First-principles data

* C on O's site with added H near the interface of amorphous SiO2 on β-Ga2O3(-201), 3.2 Å into β-Ga2O3 from interface 1: r²SCAN (remark: one site in one model; includes a wider rearrangement of the stack; an unsure charge correction; its depth differs with its charge; the passivant doesn't stay bonded at the defect; not checked against measurements) binding energy (positive if bound) relative to interstitial H 5.2 Å into the β-Ga2O3 (Fermi level at the VBM of β-Ga2O3) 2.17 eV